{"formula": "CH₃Br", "sg": "No. 14", "xc": "HSEsol", "calculated smallest direct gap [eV]": 5.631}
{"formula": "ordered SrAl₀.₅Ga₀.₅SnH", "sg": "No. 156", "xc": "HSE06", "calculated Eg [eV]": 0.9}
{"formula": "Zn₇PbO₈", "sg": "No. 156", "case": "+1.5% isotropic strain within the (0001) plane", "xc": "PBEsol", "orientationally averaged effective hole mass (harmonic average) [m0]": 2.052, "strain energy Es [meV atom⁻¹]": 3.007, "⟨σ∥⟩ (tension positive) [GPa]": 2.681}
{"formula": "RuNaO₃", "sg": "No. 11", "xc": "r²SCAN", "net magnetization [μ_B/atom]": 0.2}